DFT results

We ran PBE on Sr2RuSnO6 in P4/mmm (at 2 GPa) (remark: not the ground state) and found that its density of states within about 0.2 eV of the Fermi energy is 0.306 states/eV per atom.